| compound | space group | system | functional | result |
|---|---|---|---|---|
| Mo8MnCoPt2Ni4 | I4/mmm, no. 139 | - | DFT-PBEsol | density of states within about 0.4 eV of the Fermi level 0.790 states/eV per atom; spin polarisation near the Fermi level 4.40 %; shear modulus (Hill average) 127.0 GPa; Young's modulus (Hill average) 330.3 GPa; largest spin moment on one atom 0.993 μB; energy of mixing from Mo4CoPtNi2 and Mo4MnPtNi2 in the P4/mmm structure -2.554 meV/atom |
| FeCo3PtNi3 | Pmm2, no. 25 | iridium-for-cobalt substitution (Ir_Co) (site 2 of 2), with 16.7% iridium | DFT-PBEsol | density of states within about 0.4 eV of the Fermi level 1.218 states/eV per atom; spin polarisation near the Fermi level -39.79 %; net spin moment of the cell 18.36 μB; largest spin moment on one atom 2.721 μB |
| D03 Fe3Ni | - | - | DFT-r2SCAN | density of states within about 0.4 eV of the Fermi level 0.755 states/eV per atom; spin polarisation near the Fermi level -63.85 %; shear modulus (Hill average) 90.48 GPa; Young's modulus (Hill average) 233.4 GPa; largest spin moment on one atom 2.998 μB; Poisson's ratio (Hill average) 0.290 |
| In4Se3S | Pm-3m, no. 221 | - | DFT (LDA) | density of states within about 0.4 eV of the Fermi level 0.466 states/eV per atom; highest zone-centre vibration of the computed cell 162.7 cm⁻¹ |
| ZrCuSi2 | P4/nmm, no. 129 | - | DFT-PBE | density of states within about 0.4 eV of the Fermi level 0.345 states/eV per atom |
| WMo | Pmm2, no. 25 | vanadium-for-tungsten substitution (site 3 of 4), 1-in-16 replacement | DFT-PBEsol | density of states within about 0.4 eV of the Fermi level 0.539 states/eV per atom |
| WGeSi | I4mm, no. 107 | neutral germanium monovacancy (V_Ge), calculated in a cell of 27 atoms | vdW-DF2 | density of states within about 0.4 eV of the Fermi level 0.351 states/eV per atom |
| LiAl (lithium aluminide) | R-3m, no. 166 | magnesium-for-lithium substitution (Mg_Li), 6.25% Mg-doped, under +2% (111) epitaxial strain | DFT-PBEsol | density of states within about 0.4 eV of the Fermi level 0.215 states/eV per atom |